{"formula": "Al3 Sc1", "sg": "Pm-3m", "case": "Si diffusion via vacancies, on the Al sublattice, in a pair with one Al vacancy", "xc": "RPBE on r²SCAN geometries", "remark": "the same calculation in r2SCAN missed its lab check", "activation energy for diffusion with a frozen-in vacancy concentration [eV]": 0.84}